Calculated properties

amorphous mixed oxide of indium, gallium and zinc in the atomic proportions 3:1:1, O atom (bonded to 3 In and 1 Zn at 1.98 to 2.22 Å), quenched sample no. 8, free of defects by HSE06 on r2SCAN geometries (remark: such values missed their lab check; a learned potential made the glass; the sign means little, as η is near 1) -> ¹⁷O NMR quadrupolar coupling parameter C_Q -1.01 MHz
gas-phase proton-transfer reaction Ir(CH₃O)F₅ + CH₃OH → Ir(CH₃O)₂F₄ + HF by ωB97X-D3(BJ) -> ΔS_rxn at 298 K and 1 bar -28.2 J/(mol K), ΔZPVE from reactants to products -7.8 kJ mol⁻¹
h-BN (P63/mmc), C on N's site next to a vacancy of B, at the measured lattice, charge -1, spin 1/2, about C1 symmetry, nucleus: N with 3 B at 1.42 to 1.63 Å, part of the defect, 2.82 Å from the atom with the most spin by HSE (remark: a lower, rearranged state exists) -> ¹⁴N isotropic hyperfine coupling constant 0.15 MHz, nitrogen-14 anisotropic hyperfine parameter (A∥ − a)/2 0.28 MHz, CQ(¹⁴N) -2.73 MHz, ηQ 0.54, N↑ − N↓ in the atom's Voronoi cell 0.003 electrons, p contribution to the site's PAW-sphere spin magnetisation 0.002 electrons
monoclinic zirconia, Al–Y complex (Al_Zr–Y_Zr), charge -1, spin 1/2, about C1 symmetry, nucleus: Zr with 7 O at 2.03 to 2.33 Å, 3.72 Å from the atom with the most spin by r2SCAN on HSE06 geometries (remark: this charge is never the stable one; the isotropic part is numerically unsure by about 3 MHz; the isotropic part lacks core polarization; in a test radical the isotropic part was over 25% off the all-electron value) -> ⁹¹Zr isotropic hyperfine coupling constant 2.34 MHz
hydroxylated anatase TiO₂(001) slab with 4.7 terminally bound OH per nm² of surface, Cl atom (in Cl3Zr; bonded to Zr; accepting an H bond from O; one of 3 alike) of the adsorbed product of the step O-H* + ZrCl4 → O-ZrCl3* + HCl, coverage 0.78 × 10¹⁴ cm⁻² by PBEsol ΔSCF on r2SCAN+rVV10 geometries (remark: not checked against measurements; the real surface's full reconstruction is left out; the product may have lower forms) -> ΔBE(Cl 2p3/2) vs. Cl bonded to Zr in ZrCl₄(g) -1.85 eV
O-covered Rh(111) at a coverage of 16.1 O atoms/nm², starting from the clean surface, surface area of 0.75 nm² per cell by r2SCAN+rVV10 (remark: r2SCAN+rVV10's magnetism here may be an artefact) -> avg. Bader charge of O(ads) (fcc hollow, bound to 3 Rh) -0.69 e, average distance between an added O atom in an fcc hollow and its 3 bonded Rh neighbors 1.932 angstrom
polar orthorhombic ZrO₂ (space group Pca2_1) with 6.25% of the cations replaced by V and 3.12% of the anions replaced by N, σ = 0, Zr₃₀V₂O₆₂N₂ SQS (one configuration), monodomain, direction 1 = longest axis, direction 3 = +P defined from the fluorite structure by DFT-LDA (remark: not checked against measurements) -> piezoelectric stress constant e31 -2.82 C/m2, piezoelectric stress constant e32 -2.72 C/m2, piezoelectric stress constant e15 -0.60 C/m2, piezoelectric stress constant e24 0.59 C/m2
non-crystalline Ta₂O₅, reaction Ta-O + CH3OH → Ta-OCH3 + H-O of one molecule with one Ta-O bond, one typical bond, r = 1.84 Å, θ(Ta–O–Ta) = 145°, nearest neighbors of attacked Ta: 6 O, of leaving O: 2 Ta by r2SCAN+rVV10 (remark: barely checked against measurements; a learned potential made the glass; other bonds change too; probably about 0.2 eV too low, to judge by coupled cluster on molecules; the search is unsure in glasses with a metal; the attacked bond doesn't fully break; includes a lasting rearrangement of the glass; a higher saddle may lie on the way; the search may have missed a lower form) -> transition-state energy relative to the gas-phase molecule and pristine glass 1.74 eV
cubic NbC (niobium carbide) (Fm3̄m), Pd incorporated on the C sublattice (Pd_C) by r²SCAN (remark: not checked against measurements) -> solution energy of Pd relative to bulk Pd and diamond 3.08 eV
Al(CH₃)Cl on Al-terminated NiAl(100) by rev-vdW-DF2 (remark: this method missed its lab check) -> ΔEf [Al(s), CH₄(g), HCl(g), H₂(g) reference] -2.04 eV
gaseous POCl, name: chlorooxophosphorus by binary-encounter-Bethe (BEB) theory on Hartree-Fock orbitals with an ωB97M-V threshold (remark: this method missed its lab check) -> maximum total ionisation cross section by electron impact 7.01 Å²
Ag/Ag(2 ML)/Pt(111) (single adatom, pseudomorphic film) by GGA-PBEsol (remark: the same calculation in r2SCAN+rVV10 missed its lab check on metal adatoms; the added element's arrangement is assumed) -> adsorption energy referenced to the isolated gas-phase atom (negative if bound) -2.395 eV
adsorbate-free monoclinic HfO₂(1̄11), one impact of a neutral 50 eV Ar atom, off-normal angle 55°, line of incidence missing O at 0.6 Å below the top by 1.49 Å and Hf at 0.9 Å below the top by 0.70 Å, substrate at 0 K, z measured downward from the highest host atom, z < 0 above by r2SCAN molecular dynamics (remark: one trajectory, not a mean) -> kinetic energy of the target slab 25.9 fs into the simulation 0.01 eV, kinetic energy of the target slab 30.1 fs into the simulation 0.03 eV, kinetic energy of the target slab 43.5 fs into the simulation 3.49 eV, kinetic energy of the target slab 48.8 fs into the simulation 4.72 eV, kinetic energy of the target slab 55.7 fs into the simulation 15.72 eV, kinetic energy of the target slab 84.2 fs into the simulation 14.83 eV
reaction 2 W(s) + NH3(g) → W2N(s) + 3/2 H2(g) by r2SCAN+rVV10//rev-vdW-DF2 (remark: not checked against measurements) -> ΔE_rxn (electronic) 0.22 eV, Gibbs free energy change at 200 °C for gaseous reactants and products each at 1 bar -0.22 eV, Gibbs free energy change at 300 °C for gaseous reactants and products each at 1 bar -0.25 eV, Gibbs free energy change at 400 °C for gaseous reactants and products each at 1 bar -0.29 eV
diffusion of the pair of substitutional Si and a vacancy on Ta sites along the (11-22) twin boundary in WC-type TaN by GGA-PBEsol (remark: not checked against measurements; not relaxed in its magnetic state) -> lowest-direction migration energy relative to bulk -1.01 eV, migration barrier in the easiest direction minus the bulk's, plus the segregation energy -4.22 eV
amorphous Ga2O3, O atom (bonded to 3 Ga; 2.61 Å from the defect) at an O vacancy (charge 0; the missing O was bonded to 3 Ga; nearest metals Ga at 1.6 Å, Ga at 1.6 Å, Ga at 2.7 Å, Ga at 3.1 Å and Ga at 3.6 Å) by HSE06 on r2SCAN geometries (remark: such values missed their lab check; a learned potential made the glass) -> ¹⁷O NMR quadrupolar coupling parameter C_Q 5.36 MHz
substitutional Pd on the Ta site in amorphous TaB₂, arithmetic mean over sites by RPBE on r2SCAN geometries (remark: not checked against measurements; a learned potential made the glass; only 2 sites gave a value; sites were chosen for an easy hop of the host's atom) -> binding energy to a neighboring Ta vacancy (positive = attractive) 0.10 eV, vacancy-mechanism activation energy referenced to Ta self-diffusion, ΔEm − Eb with Eb positive for attraction -1.82 eV
Co_1 on Re(0001) by r2SCAN+rVV10 -> minimum adatom–Re distance in the ground-state adsorption geometry 2.45 angstrom, perpendicular height over the clean surface's highest atom, in the most favorable site 1.88 angstrom, net Bader charge at the lowest-energy adsorption site 0.06 e, magnitude of the adatom's Hirshfeld magnetic moment (spin only) at the lowest-energy site 2.09 Bohr magnetons, hcp-site energy referenced to the fcc site -0.079 eV
amorphous In-Ga oxide (In:Ga = 1:5), Ga atom (neighbours O at 1.78, 1.83, 1.87 and 1.88 Å; nearest metal Ga at 2.98 Å; 7.32 Å from the defect) at an O vacancy holding one H (charge 0; as H on metal; the missing O was bonded to 3 Ga; nearest metals Ga at 1.9 Å, Ga at 1.9 Å, Ga at 2.5 Å, Ga at 3.3 Å and Ga at 3.5 Å) by HSE06 on r2SCAN geometries (remark: not checked against measurements; a learned potential made the glass; this method's Ga and In couplings were 30 to 70% too small in two measured radicals; the isotropic part lacks core polarization; this form is never the stable one in HSE06) -> A_iso(⁶⁹Ga) 50.4 MHz, ⁶⁹Ga hyperfine tensor principal component with the smallest absolute value 47.4 MHz, ⁶⁹Ga hyperfine coupling Ayy (intermediate-magnitude principal value) 47.6 MHz, ⁶⁹Ga hyperfine tensor eigenvalue of greatest magnitude 56.3 MHz
extra H₂O molecule, whole or dissociated into two OH groups, in amorphous In-Ga oxide (In:Ga = 3:1) by HISS (remark: a learned potential made the glass; not checked against measurements, and a related check on crystals missed) -> standard deviation over sites beside voids of the energy as two hydroxyls minus that as the intact molecule 0.48 eV
the gas-phase dissociative electron attachment e⁻ + MnCp(C2Me2)(CO) → Mn(C2Me2)(CO) + Cp⁻, C2Me2: 2-butyne by ωB97M-V//ωB97X-D3(BJ) (remark: not checked against measurements; a ground state's spin is unsure; spin-contaminated) -> 0 K thermochemical threshold energy 1.55 eV
diamond cubic silicon, Bi–Te complex (Bi_Si–Te_Si), q = 0, S = 1/2, approximately C_3v symmetry by PBEsol on HSE06 geometries (remark: probably depends on the cell's size) -> total bismuth spin population 0.01 electrons, total silicon spin population 0.96 electrons, total tellurium spin population 0.03 electrons
Al(CH₃)₂Cl* → Al(CH₃)Cl* + CH₃* on the Al/Ir-terminated IrAl(110) surface with 3.9 preadsorbed Al atoms/nm², in-plane cell area 1.02 nm² by optB88-vdW//rev-vdW-DF2 (remark: the same calculation in rev-vdW-DF2 missed its lab check on clean surfaces' barriers; the saddle is mainly another motion than the bond's breaking; the clean surface's value is doubtful; further bonds break past the saddle) -> transition-state destabilisation relative to the clean surface, both energies referenced to the gas (positive = less stable) 0.57 eV
anatase TiO2 with 2 Zn for Ti and 4 Ta for Ti in 12 formula units, lowest arrangement found, stress-free by DFT-LDA (remark: the same calculation in r2SCAN+rVV10 missed its lab check; these methods wrongly put other TiO2 phases below rutile) -> total energy with respect to the rutile phase 9.0 meV per formula unit